* fluorinated α-Al₂O₃(0001) slab with 15.3 nm⁻² bridging F, recoil ejection of AlF3 from the surface, single trajectory, E_recoil = 6.572 eV, AlF₃ with its bridging ligands kicked collectively along the outward normal, 3 Al–O + 3 F–Al bonds to the surface, Al depth 0.84 Å below the top atom, cell area 1.37 nm², 0 K: r²SCAN molecular dynamics (remark: may be off, as the trajectory didn't conserve energy well) normal kinetic energy of AlF₃ at 15.09 fs 3.94 eV, normal kinetic energy of AlF₃ at 37.54 fs 1.16 eV, normal kinetic energy of AlF₃ at 79.54 fs 0.36 eV, normal kinetic energy of AlF₃ at 145.54 fs 0.18 eV, normal kinetic energy of AlF₃ at 223.53 fs 0.17 eV